DFT results

## GaBi₂SbS₆, ultrathin sheet
RPBE results
remark: doubtful: it includes the strain energy of another functional's geometry
mixing energy relative to isostructural BiSbS₃ and BiGaS₃ sheets: 19.65 meV/atom